Simulation summary

- Ca3NF3 [Pm-3m, cubic]: DFT-r2SCAN shear modulus 57.3 GPa, Young's modulus 139 GPa, Poisson ratio 0.22, density 2.91 g/cm³, hydrostatic bulk modulus 81.8 GPa, universal anisotropy index 0.22
- TaPt6Al [P4/mmm, tetragonal]: DFT-r2SCAN shear modulus 106 GPa, Young's modulus 280 GPa, Poisson ratio 0.32, density 18.8 g/cm³, hydrostatic bulk modulus 261 GPa, universal anisotropy index 0.26
- TiCr2Ni9 [P4/mmm, tetragonal]: DFT-r2SCAN shear modulus 97.5 GPa, Young's modulus 252 GPa, Poisson ratio 0.29, density 8.45 g/cm³, hydrostatic bulk modulus 201 GPa, universal anisotropy index 1.2
- ZnBeTe2 [I-42d, tetragonal]: r2SCAN+rVV10 shear modulus 32.9 GPa, Young's modulus 82.7 GPa, Poisson ratio 0.26, density 5.46 g/cm³, hydrostatic bulk modulus 56.5 GPa, universal anisotropy index 0.50
- C24H20N4 [I-42m]: r2SCAN+rVV10 shear modulus 6.4 GPa, Young's modulus 16.6 GPa, Poisson ratio 0.30, density 1.38 g/cm³, hydrostatic bulk modulus 12.4 GPa, universal anisotropy index 4.9
- C22H28N6O8Zn [P-1, triclinic]: r2SCAN+rVV10 shear modulus 8.2 GPa, Young's modulus 22.0 GPa, Poisson ratio 0.34, density 1.71 g/cm³, hydrostatic bulk modulus 17.1 GPa, universal anisotropy index 23
- CrV3(PO4)6 [R3, rhombohedral]: r2SCAN+U shear modulus 46.6 GPa, Young's modulus 112 GPa, Poisson ratio 0.21, density 3.01 g/cm³, hydrostatic bulk modulus 63.2 GPa, universal anisotropy index 0.70
- PtCr2Te6 [P-31m, trigonal]: r2SCAN+rVV10 shear modulus 12.8 GPa, Young's modulus 34.6 GPa, Poisson ratio 0.35, density 7.54 g/cm³, hydrostatic bulk modulus 35.1 GPa, universal anisotropy index 2.2
- ordered YMg0.5Zn1.5Ga2 [P-4m2, tetragonal]: DFT-r2SCAN shear modulus 49.0 GPa, Young's modulus 122 GPa, Poisson ratio 0.24, density 6.03 g/cm³, hydrostatic bulk modulus 79.4 GPa, universal anisotropy index 0.06
- CaIrGaSn [C2/m, monoclinic]: DFT-r2SCAN shear modulus 40.1 GPa, Young's modulus 102 GPa, Poisson ratio 0.28, density 8.38 g/cm³, hydrostatic bulk modulus 72.8 GPa, universal anisotropy index 0.90
- IrPd3In4 [P4/mmm]: DFT-r2SCAN shear modulus 41.6 GPa, Young's modulus 114 GPa, Poisson ratio 0.37, density 11.7 g/cm³, hydrostatic bulk modulus 148 GPa, universal anisotropy index 2.1
- Ba3RhCu [P21/m]: DFT-r2SCAN shear modulus 8.9 GPa, Young's modulus 22.7 GPa, Poisson ratio 0.28, density 5.20 g/cm³, hydrostatic bulk modulus 16.2 GPa, universal anisotropy index 1.7
- ordered MnTe0.5Se1.5 [Pm, monoclinic]: r2SCAN+rVV10 shear modulus 17.4 GPa, Young's modulus 45.3 GPa, Poisson ratio 0.30, density 5.92 g/cm³, hydrostatic bulk modulus 33.4 GPa, universal anisotropy index 2.5
- In8Sn [I4/mmm, tetragonal]: DFT-r2SCAN shear modulus 5.5 GPa, Young's modulus 15.9 GPa, Poisson ratio 0.44, density 7.25 g/cm³, hydrostatic bulk modulus 42.8 GPa, universal anisotropy index 12
- Hf3NiRhAuAl3 [P-6, hexagonal]: DFT-r2SCAN shear modulus 81.8 GPa, Young's modulus 209 GPa, Poisson ratio 0.28, density 10.7 g/cm³, hydrostatic bulk modulus 159 GPa, universal anisotropy index 0.51
- Zr2CoNiIr2Al2 [P-4m2, tetragonal]: DFT-r2SCAN shear modulus 65.8 GPa, Young's modulus 177 GPa, Poisson ratio 0.34, density 10.1 g/cm³, hydrostatic bulk modulus 190 GPa, universal anisotropy index 0.61